| Crystal | Space group | Functional | Result |
|---|---|---|---|
| La2IrSn4 | Amm2 | r2SCAN meta-GGA | ρλ along the worst axis 59.5 ×10⁻¹⁶ Ω m² |
| Mg2TiPt9 | P4/mmm | r2SCAN meta-GGA | Ti 3d projected DOS at the Fermi level (states/eV per Ti atom) 0.50; Pt 5d projected DOS at the Fermi level (states/eV per Pt atom) 0.80 |